{"compound": "Fe2PdPtNi4", "space_group": "Pmm2", "system": "1 + 1 superlattice", "method": "PBEsol", "mean Pt–neighbor distance (12 nearest neighbors) [Å]": 2.596}
{"compound": "Ni4PtPdCo2", "space_group": "No. 10", "system": "2 + 2 superlattice", "method": "PBEsol", "mean Pt–neighbor distance (12 nearest neighbors) [Å]": 2.549, "mean Pd–neighbor distance (12 nearest neighbors) [Å]": 2.545}